At the r2SCAN+rVV10 level, RuO4 adsorbed on a full inhibitor layer of trimethoxy(propyl)silane (bound by Si(nPr)(OMe)3 + H* → SiC5H13O2* + CH4O; 2.8 per nm²), less one molecule per cell, on a-SiO$_{2}$ slab with 4.1 surface OH per nm² (1.45 nm² supercell) (remark: one patch of a glass that a learned potential made; the slab has a lower form) shows a shortest Ru–O distance between the molecule and an inhibitor (Ru in the molecule, O in the inhibitor) of 3.17 Å, a Δz of the precursor's Ru from the undisturbed layer's top heavy atom, positive above it of -2.1 Å and a sum of the Bader net atomic charges over the adsorbed molecule of -0.06 e.